Within HSE06 hybrid DFT, Sc5Bi(010) surface in #65 (13.9 Å slab) (remark: doubtful: it includes the strain energy of another functional's geometry) is found to have an E_surf of 1.49 J m-2.
PbSnSSe(010) surface in #8 (18.8 Å slab) was studied in vdW-DF2 (remark: doubtful: it includes the strain energy of another functional's geometry), where its E_surf equals 0.37 J m-2.